Calculated properties

## Mo-Al compound MoAl₄ (I4/m)
mBEEF results
calculated E_gap: 0.00 eV

## W-Cu-Al compound W₄CuAl₃ (P3m1)
DFT-HSE06 results
calculated E_gap: 0.00 eV

## Al-Zr-Ti compound AlZr₃Ti₂ (P4/mmm)
DFT-r2SCAN results
calculated E_gap: 0.00 eV

## antiperovskite Mg₃NAs (Pm3̄m), at 2.5 gigapascals
LAK results
calculated E_gap: 2.10 eV

## MgAg2SiSe4 (I-42m), +1.5% uniaxial strain along [001]
DFT (LDA) results
calculated E_gap: 0.47 eV

## VWSe₂Te₂ (P6̄m2)
DFT-HSE06 results
remark: doubtful
calculated E_gap: 0.57 eV

## AlB₄N₅ (I4̄m2), uniaxial [110] strain of -2%
LAK results
calculated E_gap: 4.08 eV

## dicadmium stannate (Cd₂SnO₄) (Pbam), +2.4% (100) biaxial strain, out-of-plane dimension fixed
evGW@r2SCAN results
calculated E_gap: 1.68 eV

## Co2N (Pnnm), +1.8% shear strain between [010] and [100]
DFT-HSE06 results
calculated E_gap: 0.00 eV

## Pb₄Se₂STe (Cm), uniaxial [001] strain of +1%
HISS+SOC results
remark: doubtful: the k-points may have missed a band edge, or a crossing of bands
calculated E_gap: 0.75 eV

## Cd₃ZnHgSe₄Te (Cm)
HSEsol results
calculated E_gap: 1.02 eV

## CsNbTeO₆ (P312)
AK13 results
calculated E_gap: 2.58 eV

## Mn-Fe-Al-In compound Mn₂Fe₄Al₃In₃ (I4/mmm)
HSE12 results
remark: doubtful: it relaxed to a cell whose proportions differ from the given one's by over 8%
calculated E_gap: 0.00 eV

## La-Zr-Ir compound LaZr₂Ir₂ (I4/mmm), at 2 gigapascals
DFT-HSE06 results
calculated E_gap: 0.00 eV

## BaFe₂PAs (I4mm), +1.5% [100] uniaxial strain, lateral dimensions fixed
MS-PBEl results
calculated E_gap: 0.00 eV

## Ru-Cu-In compound RuCuIn (P4/nmm)
DFT-PBEsol results
calculated E_gap: 0.00 eV